Calculated properties

Formula; Symmetry; Case; Theory; Elastic stiffness coefficient c13 [GPa]; Elastic stiffness coefficient c33 [GPa]; Elastic stiffness coefficient c44 [GPa]; ν_VRH
MoWSe2Te2; P-6m2; superlattice, 1/1 stacking; PBE+D3(BJ); 15.03; 71.36; 28.14; 0.181